First-principles data

reaction Ir(EtCp)(cod)* → Ir(cod)* + (EtCp)* on Ir(211) precovered with 5.5 H per nm², 1.82 nm² cell, cod: 1,5-cyclooctadiene
functional: r2SCAN+rVV10//rev-vdW-DF2
remark: the same calculation in rev-vdW-DF2 missed its lab check on clean surfaces' barriers; the barrier may be far too high, as the path may not begin at the reactant's lowest pose; the clean surface was searched harder than the layer; DFT didn't follow the whole path; it binds differently on the clean surface
transition-state destabilization relative to the clean surface, both energies referenced to the gas (positive = less stable): 3.62 eV

reaction SiH2I2* → SiHI2* + H* on Si-terminated PtSi(011) (axes b < a < c) precovered with 3.8 CH3 per nm², 1.58 nm² cell
functional: rev-vdW-DF2
remark: this method missed its lab check on clean surfaces' barriers; it binds differently on the clean surface
transition-state destabilization relative to the clean surface, both energies referenced to the gas (positive = less stable): -0.13 eV

reaction Mo(CH2CHCH2)Cp(CO)2* + O* → Mo(cyclo[CCHCHCHCH])(CH2CHCH2)(CO)2* + OH* on Mo(110) precovered with 9.1 O per nm², 1.75 nm² cell
functional: RPBE//rev-vdW-DF2
remark: the clean surface's cell may differ in width
transition-state destabilization relative to the clean surface, both energies referenced to the gas (positive = less stable): 3.17 eV

reaction Rh(cod)(Cp)* + O* → Rh(cyclo[CCHCHCHCH])(cod)* + OH* on Rh(211) precovered with 7.9 O per nm², 1.78 nm² cell, cod: 1,5-cyclooctadiene
functional: rev-vdW-DF2
remark: this method missed its lab check on clean surfaces' barriers; the layer rearranges into a higher form than its reference, and a lower one may exist; the clean surface's cell may differ in width
transition-state destabilization relative to the clean surface, both energies referenced to the gas (positive = less stable): 2.66 eV

chlorine loss from adsorbed Ti(CH3)Cl3 (Ti(CH3)Cl3* → Ti(CH3)Cl2* + Cl*) on the Si-terminated C54-TiSi2(111) slab carrying 3.7 preadsorbed N(CH3)2/nm², 1.36 nm² cell
functional: rev-vdW-DF2
remark: this method missed its lab check on clean surfaces' barriers; the barrier may be far too high, as the path may not begin at the reactant's lowest pose; the saddle has no imaginary mode on a rigid slab; the surface itself rearranges; the layer rearranges into a higher form than its reference, and a lower one may exist; it binds differently on the clean surface
transition-state destabilization relative to the clean surface, both energies referenced to the gas (positive = less stable): 1.07 eV

reaction AlCl3* → AlCl2* + Cl* on Al-terminated θ-CuAl2(001) precovered with 2.2 acac per nm², 1.83 nm² cell, acac: acetylacetonate
functional: optB88-vdW//rev-vdW-DF2
remark: the same calculation in rev-vdW-DF2 missed its lab check on clean surfaces' barriers; the saddle has no imaginary mode on a rigid slab; the surface itself rearranges; counts from the reactant's rearranged layer; the top may be too high, as its layer is in a higher form than the reactant's; the clean surface's cell may differ in width
transition-state destabilization relative to the clean surface, both energies referenced to the gas (positive = less stable): 0.11 eV

reaction AlH3(N(CH3)3)* → AlH3* + N(CH3)3* on Ru(0001) precovered with 1.3 hfac per nm², 1.59 nm² cell, hfac: hexafluoroacetylacetonate
functional: r2SCAN+rVV10//rev-vdW-DF2
remark: the same calculation in rev-vdW-DF2 missed its lab check on clean surfaces' barriers; the clean surface's value is doubtful; the clean surface's cell may differ in width
transition-state destabilization relative to the clean surface, both energies referenced to the gas (positive = less stable): 0.04 eV

surface reaction TiBr4* → TiBr3* + Br* on aluminum-terminated Al3Ti(110) precovered with 5.7 C2H5/nm², 1.4 nm² cell
functional: RPBE//rev-vdW-DF2
remark: the barrier may be too high, as the path starts above the reactants' lowest state; the program warned about an electronic state; the layer rearranges into a higher form than its reference, and a lower one may exist; only an estimate, as no saddle converged; it binds differently on the clean surface; the clean surface's value is doubtful
transition-state destabilization relative to the clean surface, both energies referenced to the gas (positive = less stable): 2.87 eV

reaction AlH(CH3)2* → AlH(CH3)* + CH3* on Al-terminated RuAl(100) precovered with 2.5 Me-amd per nm², 1.61 nm² cell, Me-amd: N,N'-dimethylacetamidinate
functional: rev-vdW-DF2
remark: this method missed its lab check on clean surfaces' barriers; the clean surface's cell may differ in width
transition-state destabilization relative to the clean surface, both energies referenced to the gas (positive = less stable): 0.56 eV

reaction SiH3CH3* → SiH2CH3* + H* on Si-terminated MnP-type RhSi(011) (axes b < a < c) precovered with 4.4 PF3 per nm², 1.58 nm² cell
functional: optB88-vdW//rev-vdW-DF2
remark: the same calculation in rev-vdW-DF2 missed its lab check on clean surfaces' barriers; it binds differently on the clean surface
transition-state destabilization relative to the clean surface, both energies referenced to the gas (positive = less stable): 0.26 eV

reaction AlH(CH3)2* → AlH(CH3)* + CH3* on Al/Ni-terminated NiAl(110) precovered with 3.0 (EtCp) per nm², 1.64 nm² cell
functional: optB88-vdW//rev-vdW-DF2
remark: the same calculation in rev-vdW-DF2 missed its lab check on clean surfaces' barriers; the saddle has no imaginary mode on a rigid slab; the clean surface's cell may differ in width
transition-state destabilization relative to the clean surface, both energies referenced to the gas (positive = less stable): 0.59 eV

surface reaction Si2Cl6* → SiCl2SiCl3* + Cl* on silicon-terminated NbSi2(10-12) precovered with 3.9 CH3O/nm², 1.53 nm² cell
functional: RPBE//rev-vdW-DF2
remark: the layer rearranges into a higher form than its reference, and a lower one may exist; it binds differently on the clean surface
transition-state destabilization relative to the clean surface, both energies referenced to the gas (positive = less stable): 0.41 eV

reaction Si3H8* + Cl* → SiH3SiH2SiH2* + HCl* on Si-terminated TaSi2(10-12) precovered with 7.9 Cl per nm², 1.53 nm² cell
functional: r2SCAN+rVV10//rev-vdW-DF2
remark: the same calculation in rev-vdW-DF2 missed its lab check on clean surfaces' barriers; the layer has a lower arrangement that the search missed; the barrier may be too high, as the path starts above the reactants' lowest state; the surface itself rearranges; the layer rearranges into a higher form than its reference, and a lower one may exist; may include a further rebuilding of the surface; the clean surface was searched harder than the layer; it binds differently on the clean surface; the clean surface's value is doubtful
transition-state destabilization relative to the clean surface, both energies referenced to the gas (positive = less stable): 3.69 eV

reaction H2* → 2 H* on Si-terminated IrSi(011) (axes b < a < c) precovered with 8.9 Cl per nm², 1.57 nm² cell
functional: RPBE//rev-vdW-DF2
remark: it binds differently on the clean surface; the clean surface's value is doubtful
transition-state destabilization relative to the clean surface, both energies referenced to the gas (positive = less stable): -0.25 eV

reaction C2* → 2 C* on Ru/Si-terminated CsCl-type RuSi(110) precovered with 12.3 Si per nm², 0.97 nm² cell
functional: optB88-vdW//rev-vdW-DF2
remark: the same calculation in rev-vdW-DF2 missed its lab check on clean surfaces' barriers; the saddle has no imaginary mode on a rigid slab; the clean surface's value is doubtful
transition-state destabilization relative to the clean surface, both energies referenced to the gas (positive = less stable): -0.40 eV

IrF6* → IrF5* + F* on Al-precovered Al/Ir-terminated IrAl(110) (3.9 Al/nm²), 1.02 nm² cell
functional: rev-vdW-DF2
remark: this method missed its lab check on clean surfaces' barriers; only an estimate, as no saddle converged; the clean surface's value is doubtful; the top lies below the separated reactants or products
transition-state destabilization relative to the clean surface, both energies referenced to the gas (positive = less stable): -3.65 eV

the reaction AlH(CH3)2* → Al(CH3)2* + H* on Al-terminated Al3Ta(110) precovered with 8.6 CH3O per nm², 1.4 nm² cell
functional: rev-vdW-DF2
remark: this method missed its lab check on clean surfaces' barriers; the layer has a lower arrangement that the search missed; the surface itself rearranges; the layer rearranges into a higher form than its reference, and a lower one may exist; the barrier may be too low, as DFT didn't follow the whole path; it binds differently on the clean surface
transition-state destabilization relative to the clean surface, both energies referenced to the gas (positive = less stable): 1.24 eV

reaction NiCp2* → Ni(Cp)* + (Cp)* on Ni/Si-terminated NiSi(111) precovered with 1.3 (Cp) per nm², 1.54 nm² cell
functional: rev-vdW-DF2
remark: this method missed its lab check on clean surfaces' barriers; the saddle is mainly another motion than the bond's breaking; the clean surface's value is doubtful
transition-state destabilization relative to the clean surface, both energies referenced to the gas (positive = less stable): 0.14 eV